First-principles data

Task: estimate the DFT (LDA) result for SnFe3 in No. 225.
Answer: density of states within about 0.2 eV of the Fermi level 0.902 states/eV per atom, mean Fermi velocity 3.259 10⁵ m/s, spin polarisation near the Fermi level -42.02 % and largest spin moment on one atom 2.621 μB
Experiment gives SnFe3 (D0_19, P63/mmc) an ordered moment of 2.27 μB (for Fe, 77 K).

Q: What does RPBE give for AlCuNiRu in No. 99 (+2% uniaxial strain along [001])?
A: The density of states within about 0.2 eV of the Fermi level is 1.059 states/eV per atom, the mean Fermi velocity is 2.516 10⁵ m/s, the energy relative to the unstrained cell is 1.336 meV/atom and the uniaxial stress, positive in tension is 1.572 GPa.

Q: What does DFT-PBE give for TiTaSi4 in No. 38?
A: The density of states within about 0.2 eV of the Fermi level is 0.429 states/eV per atom.

Task: estimate the AM05 result for Bi in No. 194.
Answer: density of states within about 0.2 eV of the Fermi level 0.615 states/eV per atom, mean Fermi velocity 11.55 10⁵ m/s and energy relative to the R-3m structure 92.94 meV/atom

Task: estimate the vdW-DF-cx result for TaGe in No. 194 (at 4 GPa, started as NiAs type).
Answer: density of states within about 0.2 eV of the Fermi level 0.461 states/eV per atom, mean Fermi velocity 5.709 10⁵ m/s and enthalpy relative to the zinc blende structure -1455 meV/atom

Q: What does rSCAN give for L12 Pt3Ti (remark: doubtful)?
A: The density of states within about 0.2 eV of the Fermi level is 0.346 states/eV per atom.

Q: What does DFT-PBEsol give for PtCo in No. 221?
A: The density of states within about 0.2 eV of the Fermi level is 1.716 states/eV per atom, the mean Fermi velocity is 2.351 10⁵ m/s, the spin polarisation near the Fermi level is -82.43 % and the largest spin moment on one atom is 1.894 μB.
When PtCo (CuAuI type, P4/mmm) is measured, the ordered moment is 1.6 μB (for Co, atomically ordered).

Q: What does DFT (LDA) give for Ti4CN3 in No. 12 (+1.6% uniaxial strain along [100])?
A: The density of states within about 0.2 eV of the Fermi level is 0.348 states/eV per atom, the energy relative to the unstrained cell is 3.570 meV/atom and the uniaxial stress, positive in tension is 7.717 GPa.